{"formula": "hexagonal V2AlC", "sg": "#194", "case": "Ti at an interstitial site", "xc": "PBEsol on r²SCAN geometries", "remark": "not checked against measurements; it pushes an atom of V off its site", "heat of solution of Ti from bulk titanium [eV]": 3.72}
{"formula": "an extra Sc atom in organosilicate glass (SiCOH) with one methyl group to each Si", "case": "charge +2, Fermi level at mid-gap, mean over cells' lowest sites", "xc": "DD-PBE0 on r²SCAN geometries", "remark": "not checked against measurements; the glass is a bond-switching model", "solution energy with a gas-phase Sc atom as reference [eV]": -3.51}
{"formula": "cubic HfN", "sg": "#225", "case": "Nb atom occupying a Hf lattice site", "xc": "PBEsol on r²SCAN geometries", "remark": "not checked against measurements", "solution energy of Nb relative to bulk Nb and bulk Hf [eV]": 1.27}
{"formula": "orthorhombic IrSi", "sg": "#62", "case": "Na at an interstitial site", "xc": "optB86b-vdW on r²SCAN geometries", "remark": "not checked against measurements; it pushes an atom of Ir off its site", "heat of solution of Na from bulk sodium [eV]": 3.01}
{"formula": "cubic CoSi", "sg": "#198", "case": "nitrogen trapped by the cobalt vacancy, N adjacent to 3 Si and 1 Co, including the cost of creating the Co vacancy, relative to gas-phase N2 and pure cobalt", "xc": "r²SCAN", "remark": "not checked against measurements", "heat of solution without zero-point correction [eV]": 3.43, "dissolution energy including zero-point vibrational energy [eV]": 3.46}
{"formula": "NbN", "sg": "P-6m2", "case": "Rh on N's site", "xc": "PBEsol on r²SCAN geometries", "remark": "not checked against measurements", "dissolution energy of Rh with bulk Rh and N2 as reference states [eV]": 8.94}
{"formula": "an extra Rh atom in densified amorphous SiO2", "case": "charge +1, Fermi level at mid-gap, mean over cells' lowest sites", "xc": "r²SCAN+rVV10 on r²SCAN geometries", "remark": "not checked against measurements; the glass is a bond-switching model", "insertion energy relative to bulk Rh [eV]": 3.34, "solution energy with a gas-phase Rh atom as reference [eV]": -2.45}
{"formula": "hexagonal VSi2", "sg": "#180", "case": "boron trapped by the silicon vacancy, B coordination: 5 Si + 5 V, vacancy E_f included, reference states: α-B (rhombohedral) and pure Si", "xc": "r²SCAN", "remark": "not checked against measurements", "heat of solution without zero-point correction [eV]": 1.30}